DFT results

NiPt2IrSi4 (Pm), +1% (010) biaxial strain by PBE → density of states N(E) averaged over approximately EF ± 0.2 eV 0.245 states/eV per atom
BiSnCu2 (P-6m2) by RPBE → density of states N(E) averaged over approximately EF ± 0.2 eV 0.416 states/eV per atom